Calculated properties

* A-type La₂O₃, lanthanum-site zirconium (Zr_La), total magnetization (μB): 1 for q = 0, 0 for q = -1: HISS (remark: such barriers missed their lab check, and real ones can be far lower) classical electron capture barrier at charge 0 from the configuration coordinate diagram 0.04 eV, nonradiative electron capture barrier in the Marcus approximation, charge state 0 before capture 0.05 eV
* F on O's site in amorphous In-Ga-Zn oxide (In:Ga:Zn = 3:2:1), at an O site originally bonded to Ga at 1.91 Å, In at 2.17 Å, In at 2.21 Å, Zn at 2.24 Å: DFT-HSE06 (remark: a learned potential made the glass; not checked against measurements; one site in one model) (+/-) thermodynamic transition level below the conduction band edge -1.00 eV
* Nb_6/ML-WSe₂ (ML = monolayer), lowest-energy geometry found, no chemical reaction with the support: r2SCAN+rVV10 (remark: this method missed its lab check) −E_form per atom of the adsorbed cluster, relative to isolated adatoms (positive = stable) 2.58 eV, formation energy per atom with respect to bulk metal 2.49 eV, energy released per atom on forming the adsorbed cluster from free gas-phase atoms (positive if exothermic) 4.26 eV, splitting energy into 4-atom + 2-atom adsorbed clusters 5.25 eV, splitting energy into 3-atom + 3-atom adsorbed clusters 5.13 eV
* AlH(CH₃)₂ on the mixed aluminum/nickel-terminated NiAl (110) surface: r2SCAN+rVV10//rev-vdW-DF2 (remark: the same calculation in rev-vdW-DF2 missed its lab check) E_ads (negative if bound) -2.09 eV, formation energy relative to Al(s), CH₄(g) and H₂(g) -0.13 eV
* single Sc atom on freestanding pristine monolayer 1H-TaS₂: r2SCAN+rVV10 on rev-vdW-DF2 geometries (remark: not checked against measurements; noisy, as this method makes the sheet falsely magnetic) Eb for penetration through the sheet, from the landing site 4.54 eV
* Cu in Fm3̄m, (001)-oriented single crystal, current in the (001) plane at 90° to [110], completely diffuse boundary scattering at the surfaces: r2SCAN + a Boltzmann size-effect model 295 K resistivity of a 5 nm-thick film 5.06 μΩ·cm, 295 K resistivity of a 10 nm-thick film 3.75 μΩ·cm, 295 K resistivity of a 20 nm-thick film 2.88 μΩ·cm
* reaction CH3C(CH2)CH2* + O* → tmm* + OH* on Mo(111), tmm: trimethylenemethane: RPBE//rev-vdW-DF2 activation barrier from reactants adsorbed at infinite separation 0.69 eV
* InGaZnO₄ with an amorphous structure, In atom (neighbours O at 2.08, 2.12, 2.21 and 2.23 Å; nearest metal Zn at 2.84 Å; 1.8 Å from the defect) with the most spin in its sphere at an O vacancy (charge +1; the missing O was bonded to 3 In and 1 Zn; nearest metals In at 1.8 Å, Zn at 1.9 Å, In at 2.5 Å, In at 2.6 Å and Ga at 3.5 Å): DFT-r2SCAN (remark: a learned potential made the glass; this form is never the stable one in HSE06) s-channel spin population in the atom's projector augmented-wave sphere 0.098 electrons, p-orbital spin population in the atom's PAW sphere 0.094 electrons, net spin of d character in the atom's projector augmented-wave sphere 0.009 electrons
* zinc-blende SiC, carbon-site tin (Sn_C), zero net charge: r2SCAN + T-matrix (remark: not checked against measurements) resonance frequency for phonon scattering 4.0 THz
* Lu adatom on the Al/Lu-terminated (100) surface of Cu3Au-type Al₃Lu, ideal bulk truncation, energetically most favorable termination: DFT-r2SCAN (remark: this method missed its lab check on pure metals' adatoms; uses lower magnetic states in which it wasn't relaxed) activation energy for migration 0.11 eV, diffusion activation energy Q = E_f + Em, stoichiometric crystal at 300 °C 3.03 eV
* amorphous mixed oxide of indium, gallium and zinc in the atomic proportions 1:1:4, O atom (bonded to 1 Ga and 2 Zn; 1.71 Å from the defect) at interstitial H (charge +1; as a hydroxyl; nearest metals Zn at 2.3 Å, Ga at 2.5 Å, Zn at 2.5 Å, In at 2.6 Å and Zn at 2.9 Å): DFT-r2SCAN (remark: such values missed their lab check; a learned potential made the glass; includes a lasting rearrangement of the glass) C_Q(¹⁷O) 4.17 MHz, EFG asymmetry parameter η 0.79
* tetragonal TiBaO₃ in P4mm, titanium-site hafnium (Hf_Ti): DFT-HSE06 (remark: the perfect host is probably unstable at 0 K; this charge state isn't settled) shortest Hf–O separation, defect charge +1 2.01 Å, off-centre displacement of the Hf atom at charge +1 0.09 Å, shortest Hf–O separation, defect charge 0 2.01 Å, off-centre displacement of the Hf atom at charge 0 0.08 Å
* β-phase Si₃N₄(0001) with 6.0 nm⁻² NH₂ and 6.0 nm⁻² NH, with 0.7 nm⁻² NH₂ exchanged for Cl, 1.50 nm² supercell: r2SCAN+rVV10 (remark: from a provisional projection) bond-averaged Cl-Si ICOHP for added Cl atoms with Si coordination number 1 -6.88 eV, average covalent bond order ICOBI between Cl and Si for newly added Cl bonded to 1 Si 0.78
* isolated system of one neutral sulfur atom and one neutral tantalum atom, lowest unrestricted SCF solution located: scalar-relativistic r2SCAN (remark: spin-contaminated, so the true ground state's may differ) 2M_S at R = 1.3 Å 1, 2M_S at R = 1.4 Å 1, 2M_S at R = 1.5 Å 1, 2M_S at R = 1.6 Å 1, 2M_S at R = 1.8 Å 1, 2M_S at R = 2 Å 1
* the gas-phase reaction Ti(vinyl)Cl3 → TiHCl3 + C2H2: PBE0-D3(BJ)//ωB97M-V (remark: not checked against measurements; the saddle lies below the separated products) one-step enthalpic barrier at 298 K 190.6 kJ mol⁻¹
* breakup of the free negative ion IrClBr⁻ into IrBr⁻ and Cl fragments: ωB97M-V//ωB97X-D3(BJ) (remark: not checked against measurements; a ground state's spin is unsure) reaction energy for dissociation at 0 K 5.15 eV
* lanthanum-doped o-HfO₂ (Pbcn), dopant content 6.25% of cation sites, compensating oxygen-vacancy content 1.56% of oxygen sites, no applied stress, one SQS realization with cell contents Hf₃₀La₂O₆₃: r2SCAN+rVV10 volume per cation 36.69 Å³
* Ta₅Ge₃B in P6₃/mcm, structure optimized with r2SCAN: PBEsol + Boltzmann transport with a constant mean free path (remark: the same calculation in r2SCAN missed its lab check) Hall carrier density at 295 K from the absolute value of the average Hall coefficient 6.06 ×10²² cm⁻³, Hall mobility at 295 K normalized to a 1 nm mean free path 0.638 cm²/(V s)
* TiAl₃ in I4/mmm, Ti randomly substituted for Al, D0₂₂ structure, 3.1 defects per 100 lattice sites, i.e. 4% of the Al sublattice, static lattice, directionally averaged: LDA + Kubo-Greenwood on PBEsol geometries (remark: not checked against measurements) residual resistivity ρ0 79.0 μΩ·cm, concentration-normalised residual resistivity of the defects 25 μΩ cm per % of sites
* a Ge dangling bond (backed by two Si and one Ge) with added H near the interface of SiO2 on relaxed Si0.25Ge0.75(001), 0.9 Å into the Si0.25Ge0.75 from interface 1: HISS (remark: one site in one model; a lower structure may be missing; the same calculation in HSE06 missed its lab check) binding energy of H relative to a free H atom (positive if bound), charge state 0 before and after binding 3.32 eV, binding energy (BE) relative to gas-phase atomic H (EF − E_VBM = 0 in Si₀.₂₅Ge₀.₇₅, positive means bound) 3.32 eV, binding energy with respect to free atomic hydrogen for a mid-gap Fermi level in Si₀.₂₅Ge₀.₇₅ (positive means favourable) 3.26 eV, H binding energy Eb (free-atom reference, positive if bound, EF at the Si₀.₂₅Ge₀.₇₅ CBM) 2.71 eV
* BN in F-43m, C on B's site next to a vacancy of B, charge -2, atom: N with 1 C at 1.39 Å and 2 B at 1.51 Å, 1.4 Å from the defect: PBEsol ΔSCF on r2SCAN geometries (remark: such values missed their lab check) N 1s core-level shift (CLS) referenced to the ideal bulk crystal -2.12 eV
* H₃PO₄ in water, singlet, protonated at phosphoryl O ×3; ligand, in any protonation state: phosphate: B3LYP-D4/C-PCM with no outer waters O–H bond length for the most positively charged H 0.974 Å, E_ZPE 125.3 kJ mol⁻¹
* Si(111) surface with each topmost Si atom bonded to one H atom, etch step (*Si)GeH2(OH) → *Si(OH) + GeH2(g) (GeH2 leaving), cell area 1.15 nm²: r2SCAN+rVV10 (remark: the saddle covers only part of the step; so low a frequency is only rough) lower bound on the imaginary frequency of the transition state 156 cm⁻¹
* amorphous In-Ga-Zn oxide (In:Ga:Zn = 1:2:1), O atom (bonded to 1 In and 2 Ga; 3.07 Å from the defect) at an O vacancy (charge 0; the missing O was bonded to 1 In and 2 Ga; nearest metals In at 1.6 Å, Ga at 1.7 Å, Ga at 2.1 Å, Ga at 3.5 Å and Ga at 3.7 Å): LAK on r2SCAN geometries (remark: such values missed their lab check; a learned potential made the glass) C_Q(¹⁷O) 4.30 MHz